DFT results

Calculations on wurtzite-type GaN with beryllium substituted on 16.7% and zirconium on 16.7% of the cation sites (no applied stress, one SQS realization with cell contents Ga32Be8Zr8N48, uniformly poled (one domain)) with r²SCAN (remark: not checked against measurements) yield a piezoelectric tensor element e33 of 1.87 C/m², a piezoelectric tensor element e31 of -0.47 C/m², a piezoelectric tensor element e15 of -0.16 C/m² and an e31,f of -1.25 C/m².
Calculations on wurtzite-type ZnO with lithium substituted on 8.33% and scandium on 8.33% of the cation sites (no applied stress, one SQS realization with cell contents Zn40Li4Sc4O48, uniformly poled (one domain)) with r²SCAN (remark: not checked against measurements) yield a piezoelectric tensor element e33 of 1.28 C/m², a piezoelectric tensor element e31 of -0.66 C/m², a piezoelectric tensor element e15 of -0.43 C/m² and an e31,f of -1.45 C/m².
With r²SCAN, we obtain for Pca2₁ ZrO2 with Si on 12.5% of cation sites, the dopants filling neighbouring cation planes one after another along a (at zero stress, Zr28Si4O64 supercell without domain walls, tensor axes: 1 long axis, 3 along P (P = 0 in fluorite)) (remark: not checked against measurements; functionals disagree widely) a piezoelectric tensor element e33 of -1.28 C/m².
With HSE06, we obtain for O-substituted wurtzite Al0.67Sc0.33N (anion-site fraction 6.25%) with compensating cation vacancies (cation-site fraction 2.08%) (no applied stress, one SQS realization with cell contents Al31Sc16N45O3, uniformly poled (one domain)) (remark: not checked against measurements) a piezoelectric tensor element e33 of 2.36 C/m², a piezoelectric tensor element e31 of -0.66 C/m², a piezoelectric tensor element e15 of -0.23 C/m² and an e31,f of -2.09 C/m².
Calculations on La-substituted wurtzite Zn0.67Mg0.33O (cation-site fraction 12.5%) with compensating cation vacancies (cation-site fraction 6.25%) (no applied stress, one SQS realization with cell contents Zn23Mg16La6O48, uniformly poled (one domain)) with r²SCAN+rVV10 (remark: not checked against measurements) yield a piezoelectric tensor element e33 of 1.46 C/m², a piezoelectric tensor element e31 of -0.11 C/m², a piezoelectric tensor element e15 of -0.34 C/m² and an e31,f of -0.85 C/m².
With HSE06, we obtain for Al-substituted wurtzite Zn0.67Mg0.33O (cation-site fraction 8.33%) with compensating cation vacancies (cation-site fraction 4.17%) (no applied stress, one SQS realization with cell contents Zn26Mg16Al4O48, uniformly poled (one domain)) (remark: not checked against measurements) a piezoelectric tensor element e33 of 1.52 C/m², a piezoelectric tensor element e31 of -0.56 C/m², a piezoelectric tensor element e15 of -0.41 C/m² and an e31,f of -1.44 C/m².
Calculations on polar Pca2₁ Hf0.5Zr0.5O2 containing La on 12.5% of cation sites together with compensating O-site vacancies on 3.12% of O sites (fully relaxed, one Hf14Zr14La4O62 special quasirandom structure (SQS), single-domain, x_1 along the long axis and x_3 along P, with P referenced to fluorite) with HSE06 (remark: not checked against measurements; the polar phase is strongly distorted; functionals disagree widely) yield a piezoelectric tensor element e33 of -0.57 C/m².
With r²SCAN, we obtain for Pca2₁ ZrO2 (ε_biax = -2%, (111) film, monodomain, axes: 1 long, 3 along P (P = 0 in fluorite)) (remark: not checked against measurements) a piezoelectric tensor element e33 of -1.94 C/m², a piezoelectric tensor element e31 of -1.45 C/m², a piezoelectric tensor element e32 of -2.04 C/m², a piezoelectric tensor element e15 of -0.20 C/m² and a piezoelectric tensor element e24 of 0.77 C/m².
Calculations on polar orthorhombic (Pca21) ZrO2 with Y on 12.5% of the cation sites and compensating vacancies on 3.12% of the O sites ((001) film at +2% biaxial strain, one quasi-random Zr28Y4O62 cell, single domain, axis 1 the long one and 3 along the polarization as counted from fluorite) with PBEsol (remark: not checked against measurements; a more distorted form of the stress-free polar phase is lower) yield a piezoelectric tensor element e33 of -1.66 C/m², a piezoelectric tensor element e31 of -1.76 C/m², a piezoelectric tensor element e32 of -1.45 C/m², a piezoelectric tensor element e15 of -0.28 C/m² and a piezoelectric tensor element e24 of 0.59 C/m².
Calculations on wurtzite Al0.67Sc0.33N doped with 8.33% La on the cation sites (single-domain (0001) epitaxial film, +3% biaxial strain, alloy modeled by one Al28Sc16La4N48 SQS) with LDA (remark: not checked against measurements) yield a piezoelectric tensor element e33 of 3.45 C/m², a piezoelectric tensor element e31 of -0.76 C/m², a piezoelectric tensor element e15 of -0.27 C/m² and an e31,f of -3.65 C/m².
Calculations on wurtzite-type AlN with zinc substituted on 8.33% and silicon on 8.33% of the cation sites (single-domain (0001) epitaxial film, -3% biaxial strain, alloy modeled by one Al40Zn4Si4N48 SQS) with PBEsol (remark: not checked against measurements) yield a piezoelectric tensor element e33 of 0.97 C/m², a piezoelectric tensor element e31 of -0.80 C/m², a piezoelectric tensor element e15 of -0.56 C/m² and an e31,f of -1.05 C/m².
With r²SCAN, we obtain for wurtzite AlN doped with 33.3% Sc on the cation sites (single-domain (0001) epitaxial film, +1% biaxial strain, alloy modeled by one Al32Sc16N48 SQS) (remark: not checked against measurements) a piezoelectric tensor element e33 of 2.79 C/m², a piezoelectric tensor element e31 of -0.70 C/m², a piezoelectric tensor element e15 of -0.16 C/m² and an e31,f of -2.62 C/m².
With LDA, we obtain for polar orthorhombic (Pca21) HfO2 with Sr on 6.25% of the cation sites and compensating vacancies on 3.12% of the O sites ((001) film at +2% biaxial strain, one quasi-random Hf30Sr2O62 cell, single domain, axis 1 the long one and 3 along the polarization as counted from fluorite) (remark: not checked against measurements) a piezoelectric tensor element e33 of -1.93 C/m², a piezoelectric tensor element e31 of -2.01 C/m², a piezoelectric tensor element e32 of -1.77 C/m², a piezoelectric tensor element e15 of -0.48 C/m² and a piezoelectric tensor element e24 of 0.38 C/m².
Calculations on wurtzite-type AlN with calcium substituted on 4.17% and tin on 4.17% of the cation sites (no applied stress, one SQS realization with cell contents Al44Ca2Sn2N48, uniformly poled (one domain)) with HSE06 (remark: not checked against measurements) yield a piezoelectric tensor element e33 of 1.56 C/m², a piezoelectric tensor element e31 of -0.61 C/m², a piezoelectric tensor element e15 of -0.35 C/m² and an e31,f of -1.11 C/m².
Calculations on wurtzite AlN with Lu on 16.7% of the cation sites (stress-free, one quasi-random Al40Lu8N48 cell, single domain) with HSE06 (remark: not checked against measurements) yield a piezoelectric tensor element e33 of 1.87 C/m², a piezoelectric tensor element e31 of -0.70 C/m², a piezoelectric tensor element e15 of -0.32 C/m² and an e31,f of -1.50 C/m².
With r²SCAN+rVV10, we obtain for polar Pca2₁ ZrO2 containing Ba on 6.25% of cation sites together with compensating O-site vacancies on 3.12% of O sites ((001) film with εxx = εyy = -2% in the film plane, one quasirandom Zr30Ba2O62 supercell, monodomain, index 1 for the long axis, index 3 for the polarization direction relative to fluorite) (remark: not checked against measurements; functionals disagree widely) a piezoelectric tensor element e33 of -1.09 C/m².
Calculations on polar orthorhombic HfO2 (space group 29) with a cation-site Ti fraction of 12.5% (fully relaxed, one Hf28Ti4O64 special quasirandom structure (SQS), single-domain, x_1 along the long axis and x_3 along P, with P referenced to fluorite) with r²SCAN (remark: not checked against measurements; functionals disagree widely) yield a piezoelectric tensor element e33 of -2.10 C/m².
Calculations on scandium-doped wurtzite AlN (41.7% of cation sites) with dopants only in alternate basal planes (relaxed lattice, Al28Sc20N48 simulation cell, single ferroelectric domain) with r²SCAN+rVV10 yield a piezoelectric tensor element e33 of 1.97 C/m², a piezoelectric tensor element e31 of -0.59 C/m², a piezoelectric tensor element e15 of -0.30 C/m² and an e31,f of -1.80 C/m².
Calculations on polar Pca2₁ ZrO2 containing Er on 6.25% of cation sites together with compensating O-site vacancies on 1.56% of O sites ((111) film with εxx = εyy = 0% in the film plane, one quasirandom Zr30Er2O63 supercell, monodomain, index 1 for the long axis, index 3 for the polarization direction relative to fluorite) with PBEsol (remark: not checked against measurements) yield a piezoelectric tensor element e33 of -1.30 C/m², a piezoelectric tensor element e31 of -1.11 C/m², a piezoelectric tensor element e32 of -1.61 C/m², a piezoelectric tensor element e15 of -0.17 C/m² and a piezoelectric tensor element e24 of 0.77 C/m².
With LDA, we obtain for polar o-phase (Pca21) Hf0.5Zr0.5O2 containing uncompensated O vacancies at a site concentration of 3.12% ((001) film with εxx = εyy = +2% in the film plane, one quasirandom Hf16Zr16O62 supercell, monodomain, index 1 for the long axis, index 3 for the polarization direction relative to fluorite) (remark: not checked against measurements) a piezoelectric tensor element e33 of -2.52 C/m², a piezoelectric tensor element e31 of -1.87 C/m², a piezoelectric tensor element e32 of -1.66 C/m², a piezoelectric tensor element e15 of -0.37 C/m² and a piezoelectric tensor element e24 of 0.58 C/m².
Calculations on wurtzite-type AlN with magnesium substituted on 16.7% and tantalum on 8.33% of the cation sites (single-domain (0001) epitaxial film, +2% biaxial strain, alloy modeled by one Al36Mg8Ta4N48 SQS) with PBEsol (remark: not checked against measurements) yield a piezoelectric tensor element e33 of 2.51 C/m², a piezoelectric tensor element e31 of -0.51 C/m², a piezoelectric tensor element e15 of -0.17 C/m² and an e31,f of -1.88 C/m².
Calculations on wurtzite GaN with Mg on 6.25% of the cation sites and Mo on 2.08% of the cation sites (stress-free, one quasi-random Ga44Mg3MoN48 cell, single domain) with PBEsol (remark: not checked against measurements) yield a piezoelectric tensor element e33 of 0.83 C/m², a piezoelectric tensor element e31 of -0.44 C/m², a piezoelectric tensor element e15 of -0.28 C/m² and an e31,f of -0.67 C/m².
Calculations on polar Pca2₁ Hf0.5Zr0.5O2 containing Dy on 12.5% of cation sites together with compensating O-site vacancies on 3.12% of O sites (fully relaxed, one Hf14Zr14Dy4O62 special quasirandom structure (SQS), single-domain, x_1 along the long axis and x_3 along P, with P referenced to fluorite) with r²SCAN+rVV10 (remark: not checked against measurements; functionals disagree widely) yield a piezoelectric tensor element e33 of -0.76 C/m².
With r²SCAN+rVV10, we obtain for wurtzite-type AlN with beryllium substituted on 12.5% and titanium on 12.5% of the cation sites (no applied stress, one SQS realization with cell contents Al36Be6Ti6N48, uniformly poled (one domain)) (remark: not checked against measurements) a piezoelectric tensor element e33 of 2.16 C/m², a piezoelectric tensor element e31 of -0.57 C/m², a piezoelectric tensor element e15 of -0.18 C/m² and an e31,f of -1.50 C/m².
Calculations on polar Pca2₁ HfO2 containing Er on 6.25% of cation sites together with compensating O-site vacancies on 1.56% of O sites (fully relaxed, one Hf30Er2O63 special quasirandom structure (SQS), single-domain, x_1 along the long axis and x_3 along P, with P referenced to fluorite) with r²SCAN+rVV10 (remark: not checked against measurements) yield a piezoelectric tensor element e33 of -1.33 C/m², a piezoelectric tensor element e31 of -1.34 C/m², a piezoelectric tensor element e32 of -1.39 C/m², a piezoelectric tensor element e15 of -0.18 C/m² and a piezoelectric tensor element e24 of 0.61 C/m².
Calculations on wurtzite-type AlN with calcium substituted on 16.7% and vanadium on 8.33% of the cation sites (no applied stress, one SQS realization with cell contents Al36Ca8V4N48, uniformly poled (one domain)) with HSE06 (remark: not checked against measurements) yield a piezoelectric tensor element e33 of 1.39 C/m², a piezoelectric tensor element e31 of -0.46 C/m², a piezoelectric tensor element e15 of -0.35 C/m² and an e31,f of -1.05 C/m².
With r²SCAN, we obtain for polar o-phase (Pca21) ZrO2 containing uncompensated O vacancies at a site concentration of 3.12% (Zr32O62 cell, single-domain (001) film at -2% equibiaxial strain, index 1 for the long axis and 3 for the direction of polarization with respect to fluorite) (remark: not checked against measurements) a piezoelectric tensor element e33 of -1.18 C/m², a piezoelectric tensor element e31 of -0.95 C/m², a piezoelectric tensor element e32 of -1.87 C/m², a piezoelectric tensor element e15 of -0.08 C/m² and a piezoelectric tensor element e24 of 0.85 C/m².
With PBEsol, we obtain for wurtzite AlN doped with 33.3% La on the cation sites (single-domain (0001) epitaxial film, +1% biaxial strain, alloy modeled by one Al32La16N48 SQS) (remark: not checked against measurements) a piezoelectric tensor element e33 of 1.42 C/m², a piezoelectric tensor element e31 of -0.83 C/m², a piezoelectric tensor element e15 of -0.76 C/m² and an e31,f of -1.48 C/m².
With r²SCAN+rVV10, we obtain for polar Pca2₁ Hf0.5Zr0.5O2 containing Gd on 6.25% of cation sites together with compensating O-site vacancies on 1.56% of O sites ((111) film with εxx = εyy = +2% in the film plane, one quasirandom Hf15Zr15Gd2O63 supercell, monodomain, index 1 for the long axis, index 3 for the polarization direction relative to fluorite) (remark: not checked against measurements) a piezoelectric tensor element e33 of -1.48 C/m², a piezoelectric tensor element e31 of -2.27 C/m², a piezoelectric tensor element e32 of -1.99 C/m², a piezoelectric tensor element e15 of -0.34 C/m² and a piezoelectric tensor element e24 of 0.69 C/m².
With HSE06, we obtain for the wurtzite polymorph of GaN (stress-free, single domain) (remark: not checked against measurements) a piezoelectric tensor element e33 of 0.77 C/m², a piezoelectric tensor element e31 of -0.42 C/m², a piezoelectric tensor element e15 of -0.30 C/m² and an e31,f of -0.61 C/m².
Calculations on polar orthorhombic (Pca21) HfO2 ((011) film at +1% biaxial strain, single domain, axis 1 the long one and 3 along the polarization as counted from fluorite) with LDA (remark: not checked against measurements) yield a piezoelectric tensor element e33 of -1.50 C/m², a piezoelectric tensor element e31 of -1.61 C/m², a piezoelectric tensor element e32 of -1.47 C/m², a piezoelectric tensor element e15 of -0.26 C/m² and a piezoelectric tensor element e24 of 0.67 C/m².
With LDA, we obtain for wurtzite Al0.75Sc0.25N doped with 8.33% Ga on the cation sites (single-domain (0001) epitaxial film, -1% biaxial strain, alloy modeled by one Al32Sc12Ga4N48 SQS) (remark: not checked against measurements) a piezoelectric tensor element e33 of 2.00 C/m², a piezoelectric tensor element e31 of -0.77 C/m², a piezoelectric tensor element e15 of -0.37 C/m² and an e31,f of -1.80 C/m².